DFT results

When an atomically thin sheet of ordered SnS0.5Se0.5 is calculated with DFT (PBEsol), the ionization potential (IP) is 4.3 eV.